CoBa2B2O6 in R-3m by r2SCAN+SOC -> highest spin moment of any atom 2.681 Bohr magnetons, magnitude of the largest atomic orbital magnetic moment 0.470 Bohr magnetons
Ni3PtCa2 in R-3m by r2SCAN+rVV10 -> formation energy from the elements -0.40 eV atom⁻¹